Calculated properties

At the rev-vdW-DF2 level, the solid phase of GeBr₄ (molecular solid crystallizing in P21/c, primitive cell containing 4 formula units) shows a mean Ge-Br bond length of 2.308 Å, a shortest intermolecular Br-Ge contact of 4.22 Å and a shortest intermolecular Br-Br contact of 3.85 Å.